DFT results

Formula & Symmetry & System & Theory & Remark & Result \\
\hline
TaB & Cmcm & averaged over orientations, single crystal with fully diffuse surfaces & r2SCAN + SOC + a Boltzmann size-effect model & not checked against measurements; its bulk resistivity comes from a calculation that missed its lab check & ρ(295 K) of a square wire, w = h = 5 nm 45.7 uOhm cm; ρ(295 K) of a square wire, w = h = 10 nm 28.5 uOhm cm; ρ(295 K) of a square wire, w = h = 20 nm 19.7 uOhm cm; ρ(295 K) of a square wire, w = h = 50 nm 14.4 uOhm cm \\
orthorhombic Au₃Zr & Pmmn, orthorhombic & (010) top surface, in-plane current perpendicular to [100], single crystal, fully diffuse surfaces, setting with a < b & r2SCAN + a Boltzmann size-effect model & not checked against measurements; its bulk resistivity comes from a calculation that missed its lab check & ρ(295 K) of a square wire, w = h = 5 nm 78.3 uOhm cm; ρ(295 K) of a square wire, w = h = 10 nm 60.1 uOhm cm; ρ(295 K) of a square wire, w = h = 20 nm 50.9 uOhm cm \\
orthorhombic IrZr & Cmcm, orthorhombic & monocrystalline with (010) top facet, current flow in the plane of that facet and normal to [100], zero surface specularity & r2SCAN + a Boltzmann size-effect model & not checked against measurements; its bulk resistivity comes from a calculation that missed its lab check & ρ(295 K) of a square wire, w = h = 5 nm 47.7 uOhm cm; ρ(295 K) of a square wire, w = h = 10 nm 31.4 uOhm cm; ρ(295 K) of a square wire, w = h = 20 nm 22.9 uOhm cm \\
L10 AuCu & P4/mmm, tetragonal & (001) single crystal, transport along [100], fully diffuse surface scattering (p = 0) & RPBE + a Boltzmann size-effect model & not checked against measurements; its bulk resistivity comes from a calculation that missed its lab check; the lattice has imaginary phonons at 295 K in one or more functionals & ρ(295 K) of a square wire, w = h = 5 nm 17.2 uOhm cm; ρ(295 K) of a square wire, w = h = 10 nm 10.8 uOhm cm; ρ(295 K) of a square wire, w = h = 20 nm 7.30 uOhm cm \\
D8m pentatungsten trisilicide & - & monocrystalline with (100) top facet, current flow in the plane of that facet and normal to [001], zero surface specularity & r2SCAN + a Boltzmann size-effect model & not checked against measurements; its bulk resistivity comes from a calculation that missed its lab check & ρ(295 K) of a square wire, w = h = 5 nm 75.2 uOhm cm; ρ(295 K) of a square wire, w = h = 10 nm 59.2 uOhm cm; ρ(295 K) of a square wire, w = h = 20 nm 51.6 uOhm cm \\
orthorhombic ReAl₆ & Cmcm, orthorhombic & single-crystalline, specularity parameter p = 0, average over crystal orientations & PBEsol + a Boltzmann size-effect model & not checked against measurements; its bulk resistivity comes from a calculation that missed its lab check & ρ(295 K) of a square wire, w = h = 5 nm 124 uOhm cm; ρ(295 K) of a square wire, w = h = 10 nm 88.1 uOhm cm; ρ(295 K) of a square wire, w = h = 20 nm 70.0 uOhm cm; ρ(295 K) of a square wire, w = h = 50 nm 59.6 uOhm cm \\
cubic Cu₄MgY & F-43m, cubic & monocrystalline with (001) top facet, current flow in the plane of that facet and normal to [110], zero surface specularity & r2SCAN + a Boltzmann size-effect model & not checked against measurements; its bulk resistivity comes from a calculation that missed its lab check & ρ(295 K) of a square wire, w = h = 5 nm 37.3 uOhm cm; ρ(295 K) of a square wire, w = h = 10 nm 25.1 uOhm cm; ρ(295 K) of a square wire, w = h = 20 nm 19.1 uOhm cm \\
S-phase MgCuAl₂ & - & monocrystalline with (101) top facet, current flow in the plane of that facet and normal to [10-1], zero surface specularity & r2SCAN + a Boltzmann size-effect model & not checked against measurements; its bulk resistivity comes from a calculation that missed its lab check & ρ(295 K) of a square wire, w = h = 5 nm 35.9 uOhm cm; ρ(295 K) of a square wire, w = h = 10 nm 23.1 uOhm cm; ρ(295 K) of a square wire, w = h = 20 nm 16.0 uOhm cm \\
purple plague (AuAl2) & Fm-3m & averaged over orientations, single crystal with fully diffuse surfaces & RPBE + a Boltzmann size-effect model & not checked against measurements; its bulk resistivity comes from a calculation that missed its lab check & ρ(295 K) of a square wire, w = h = 5 nm 26.6 uOhm cm; ρ(295 K) of a square wire, w = h = 10 nm 16.5 uOhm cm; ρ(295 K) of a square wire, w = h = 20 nm 11.4 uOhm cm; ρ(295 K) of a square wire, w = h = 50 nm 8.27 uOhm cm \\
ScCu2 & I4/mmm & (100) top surface, current in that plane and perpendicular to [010], single crystal with fully diffuse surfaces & r2SCAN + a Boltzmann size-effect model & not checked against measurements; its bulk resistivity comes from a calculation that missed its lab check & ρ(295 K) of a square wire, w = h = 5 nm 45.5 uOhm cm; ρ(295 K) of a square wire, w = h = 10 nm 30.3 uOhm cm; ρ(295 K) of a square wire, w = h = 20 nm 22.2 uOhm cm \\
B2 IrAl & Pm-3m & (001) top surface, current in that plane and perpendicular to [100], single crystal with fully diffuse surfaces & r2SCAN + a Boltzmann size-effect model & not checked against measurements; its bulk resistivity comes from a calculation that missed its lab check & ρ(295 K) of a square wire, w = h = 5 nm 63.1 uOhm cm; ρ(295 K) of a square wire, w = h = 10 nm 34.3 uOhm cm; ρ(295 K) of a square wire, w = h = 20 nm 19.5 uOhm cm \\
Mg2Cu & Fddd & (100) top surface, current along [010], single crystal with fully diffuse surfaces, with a the shortest axis and c the longest & r2SCAN + a Boltzmann size-effect model & not checked against measurements; its bulk resistivity comes from a calculation that missed its lab check & ρ(295 K) of a square wire, w = h = 5 nm 37.5 uOhm cm; ρ(295 K) of a square wire, w = h = 10 nm 22.0 uOhm cm; ρ(295 K) of a square wire, w = h = 20 nm 14.1 uOhm cm \\
L12 Al3Sc & Pm-3m & averaged over orientations, single crystal with fully diffuse surfaces & PBEsol + a Boltzmann size-effect model & not checked against measurements; its bulk resistivity comes from a calculation that missed its lab check & ρ(295 K) of a square wire, w = h = 5 nm 31.4 uOhm cm; ρ(295 K) of a square wire, w = h = 10 nm 18.9 uOhm cm; ρ(295 K) of a square wire, w = h = 20 nm 12.4 uOhm cm; ρ(295 K) of a square wire, w = h = 50 nm 8.55 uOhm cm \\
orthorhombic Pd₂B & Pnnm, orthorhombic & single-crystalline, specularity parameter p = 0, average over crystal orientations & r2SCAN + SOC + a Boltzmann size-effect model & not checked against measurements; its bulk resistivity comes from a calculation that missed its lab check & ρ(295 K) of a square wire, w = h = 5 nm 44.5 uOhm cm; ρ(295 K) of a square wire, w = h = 10 nm 28.9 uOhm cm; ρ(295 K) of a square wire, w = h = 20 nm 21.0 uOhm cm; ρ(295 K) of a square wire, w = h = 50 nm 16.4 uOhm cm \\
Li2AuIn & F-43m & averaged over orientations, single crystal with fully diffuse surfaces & r2SCAN + SOC + a Boltzmann size-effect model & not checked against measurements; its bulk resistivity comes from a calculation that missed its lab check & ρ(295 K) of a square wire, w = h = 5 nm 28.7 uOhm cm; ρ(295 K) of a square wire, w = h = 10 nm 18.9 uOhm cm; ρ(295 K) of a square wire, w = h = 20 nm 13.9 uOhm cm; ρ(295 K) of a square wire, w = h = 50 nm 11.1 uOhm cm \\
orthorhombic dinickel silicide & Pnma, orthorhombic & monocrystalline with (100) top facet, current flow in the plane of that facet and normal to [010], zero surface specularity & r2SCAN + a Boltzmann size-effect model & not checked against measurements; its bulk resistivity comes from a calculation that missed its lab check & ρ(295 K) of a square wire, w = h = 5 nm 44.1 uOhm cm; ρ(295 K) of a square wire, w = h = 10 nm 31.9 uOhm cm; ρ(295 K) of a square wire, w = h = 20 nm 25.8 uOhm cm \\
orthorhombic Ti₃B₄ & Immm, orthorhombic & (111) single crystal, transport along [1-10], fully diffuse surface scattering (p = 0) & r2SCAN + a Boltzmann size-effect model & not checked against measurements; its bulk resistivity comes from a calculation that missed its lab check & ρ(295 K) of a square wire, w = h = 5 nm 40.4 uOhm cm; ρ(295 K) of a square wire, w = h = 10 nm 26.4 uOhm cm; ρ(295 K) of a square wire, w = h = 20 nm 19.3 uOhm cm \\
hexagonal BiPd & P6₃/mmc, hexagonal & monocrystalline with (10-11) top facet, current flow in the plane of that facet and normal to [-12-10], zero surface specularity & r2SCAN + a Boltzmann size-effect model & not checked against measurements; its bulk resistivity comes from a calculation that missed its lab check & ρ(295 K) of a square wire, w = h = 5 nm 36.7 uOhm cm; ρ(295 K) of a square wire, w = h = 10 nm 23.9 uOhm cm; ρ(295 K) of a square wire, w = h = 20 nm 17.6 uOhm cm \\
tetragonal Rh₂CaGe₂ & I4/mmm, tetragonal & monocrystalline with (100) top facet, current flow in the plane of that facet and normal to [010], zero surface specularity & r2SCAN + a Boltzmann size-effect model & not checked against measurements; its bulk resistivity comes from a calculation that missed its lab check & ρ(295 K) of a square wire, w = h = 5 nm 30.6 uOhm cm; ρ(295 K) of a square wire, w = h = 10 nm 19.7 uOhm cm; ρ(295 K) of a square wire, w = h = 20 nm 14.1 uOhm cm \\
C49 titanium disilicide & Cmcm, orthorhombic & (110) single crystal, transport along [001], fully diffuse surface scattering (p = 0) & r2SCAN + a Boltzmann size-effect model & not checked against measurements; its bulk resistivity comes from a calculation that missed its lab check & ρ(295 K) of a square wire, w = h = 5 nm 42.4 uOhm cm; ρ(295 K) of a square wire, w = h = 10 nm 27.6 uOhm cm; ρ(295 K) of a square wire, w = h = 20 nm 20.1 uOhm cm \\
cubic In₂RhLi & Fm-3m, cubic & (001) single crystal, transport along [110], fully diffuse surface scattering (p = 0) & r2SCAN + a Boltzmann size-effect model & not checked against measurements; its bulk resistivity comes from a calculation that missed its lab check & ρ(295 K) of a square wire, w = h = 5 nm 28.2 uOhm cm; ρ(295 K) of a square wire, w = h = 10 nm 18.0 uOhm cm; ρ(295 K) of a square wire, w = h = 20 nm 13.0 uOhm cm \\
epsilon-dititanium nitride & P4₂/mnm, tetragonal & (101) single crystal, transport along [010], fully diffuse surface scattering (p = 0) & r2SCAN + a Boltzmann size-effect model & not checked against measurements; its bulk resistivity comes from a calculation that missed its lab check & ρ(295 K) of a square wire, w = h = 5 nm 79.6 uOhm cm; ρ(295 K) of a square wire, w = h = 10 nm 57.9 uOhm cm; ρ(295 K) of a square wire, w = h = 20 nm 47.2 uOhm cm \\
orthorhombic titanium monoboride & Pnma, orthorhombic & monocrystalline with (111) top facet, current flow in the plane of that facet and normal to [01-1], zero surface specularity & r2SCAN + a Boltzmann size-effect model & not checked against measurements; its bulk resistivity comes from a calculation that missed its lab check & ρ(295 K) of a square wire, w = h = 5 nm 62.0 uOhm cm; ρ(295 K) of a square wire, w = h = 10 nm 42.3 uOhm cm; ρ(295 K) of a square wire, w = h = 20 nm 32.6 uOhm cm \\
B20 PtAl & P213 & averaged over orientations, single crystal with fully diffuse surfaces & r2SCAN + a Boltzmann size-effect model & not checked against measurements; its bulk resistivity comes from a calculation that missed its lab check; leaves out conduction by topological surface states & ρ(295 K) of a square wire, w = h = 5 nm 96.8 uOhm cm; ρ(295 K) of a square wire, w = h = 10 nm 60.0 uOhm cm; ρ(295 K) of a square wire, w = h = 20 nm 41.0 uOhm cm; ρ(295 K) of a square wire, w = h = 50 nm 29.5 uOhm cm \\